{"compound": "PbPS3", "system": "2D slab, under an in-plane biaxial strain of +2%", "method": "LAK", "calculated bandgap energy [eV]": 2.4}
{"compound": "CdZn3S2Se2", "space_group": "P3m1", "system": "+2.4% axial strain in the [1-100] direction", "method": "r2SCAN0", "calculated lowest direct bandgap [eV]": 2.699}
{"compound": "MgBiVO5", "space_group": "P21/c", "system": "+0.8% biaxial strain in the (001) plane", "method": "DFT (r2SCAN)", "calculated bandgap energy [eV]": 3.4}
{"compound": "CV2", "space_group": "P-3m1", "system": "+2.25% equibiaxial strain in (0001)", "method": "DFT-PBEsol", "lattice parameter a [Å]": 2.924, "c [Å]": 4.434, "calculated density [g/cc]": 5.762, "mean distance to the closest neighbouring atom [Å]": 2.023, "d_min(C–first shell) [Å]": 2.023, "distance from C to its farthest first-shell neighbor [Å]": 2.023, "measured": "unstrained CV2 (Mo2C type, P-3m1): a = 2.9, c = 4.587 Å, density = 5.75 g/cm³ (x-ray)"}